Simulation summary

C₅H₇N₃O₃ (P2₁/c, monoclinic) by DD-RSH-CAM -> computed band gap 5.09 eV
chalcopyrite CuBSe2 (I-42d) by DD-RSH-CAM -> computed band gap 2.63 eV
CrPt₇ (I4/mmm, tetragonal), -3% uniaxial strain along [001] by r2SCAN -> computed band gap 0.00 eV
ordered GaAs₀.₅P₀.₅ (Pmc2₁, orthorhombic) by DD-r²SCANH -> computed band gap 1.82 eV [measured: GaAs0.5P0.5 (alloy, F-43m): band gap 2.05 eV]